gas-phase dissociation SiF2(OMe)⁺ → SiF(OMe)⁺ + F
functional: ωB97M-V//ωB97X-D3(BJ)
remark: not checked against measurements
D(0 K): 6.09 eV

Ru(0001) with a terrace O density of 8.9 per nm², etch step *RuO2 + *O → RuO3(g) (the Ru is an adatom, and takes O from the terrace), lateral cell area of 1.01 nm²
functional: RPBE//r2SCAN+rVV10
remark: not checked against measurements
reaction energy to the separated products: 2.34 eV
ΔE to the adsorbed final state, prior to desorption: 0.37 eV
product desorption energy: 1.97 eV
ΔE_rxn with the product adsorbed in its lowest-energy form found: -0.03 eV
ΔE_des of the volatile product from its most stable adsorbed configuration located: 2.37 eV